First-principles data

Ba2O6TiZr [Pmm2] (-1.6% uniaxial deformation along [100]) was studied in DFT-PBEsol, where its strain energy equals 3.191 meV/atom and its uniaxial stress σ (positive in tension) equals -4.473 GPa.
CuFe8Ni3O16 [C2] was studied in PBE+U, where its net magnetization equals 0.04 μB per atom.
cubic perovskite magnesium titanate was studied in GW (G0W0 from PBEsol), where its theoretical electronic band gap equals 2.69 eV. In experiments on MgTiO3 (geikielite, R-3), the band gap is 3.7 eV.
ordered Sn0.2Ge0.2Si0.6 [R3m] ((0001) in-plane biaxial strain of -1%) was studied in DFT-PBEsol, where its volume equals 22.8 Å3/atom.
Within DFT-PBE, zinc-blende AlP [F-43m] is found to have a polycrystalline shear modulus in the Voigt-Reuss-Hill approximation of 47.19 GPa, a Young's modulus (Voigt–Reuss–Hill average) of 118.9 GPa, an elastic stiffness constant C11 of 125.6 GPa, an elastic stiffness constant C12 of 60.89 GPa and an elastic stiffness constant C44 of 60.77 GPa.
Within DFT-PBE, indium phosphide [R-3m] is found to have a Debye temperature (elastic) of 284.1 K. Experiment gives InP (F-43m) a Debye temperature of 420 K.
Within SevenNet-0 (machine-learned potential), tetramanganese nitride [Pm-3m] is found to have a polycrystalline shear modulus in the Voigt-Reuss-Hill approximation of 61.15 GPa, a Young's modulus (Voigt–Reuss–Hill average) of 169.4 GPa, an elastic stiffness constant C11 of 350.7 GPa, an elastic stiffness constant C12 of 192.6 GPa and an elastic stiffness constant C44 of 51.44 GPa.
SnSi11 [Cm] (on the lattice of GeSi11) was studied in DFT-PBEsol, where its electronic DOS in a window of about ±0.4 eV centered on the Fermi energy equals 0.064 states/eV per atom.
ordered FeS0.25Te0.75 [I4mm] (at 6 gigapascals) was studied in PBE+D3(BJ), where its volume equals 17.7 Å3/atom.
Within SevenNet-0 (machine-learned potential), a two-dimensional (2D) nanosheet of S3SeSnTa (in-plane strain: +2%, biaxial) is found to have a strain energy of 4.775 meV/atom and a mean in-plane 2D stress (positive = tensile) of 0.943 N/m.
Within DFT (r2SCAN), BaCoF4 [Cmc2_1] is found to have a theoretical electronic band gap of 1.64 eV.
Within DFT (r2SCAN), a two-dimensional (2D) nanosheet of PbS2Se2Sn3 (remark: doubtful) is found to have an electron affinity χ of 3.20 eV.
CNTiV [R3m] was studied in PET-OMat-S (machine-learned potential), where its E_f equals -1.05 eV per atom.
Within DFT-PBEsol, TlSe-type InKS2 is found to have a static dielectric constant ε0 of 9.3.
V3W [Fm-3m] was studied in DFT-PBEsol, where its lowest zone-centre optic mode frequency (negative when imaginary) equals 207.5 cm⁻¹.
Within LAK, Ba3O9Ti2Zr [Cmmm] (-3% uniaxial deformation along [100]) is found to have a theoretical electronic band gap of 2.50 eV.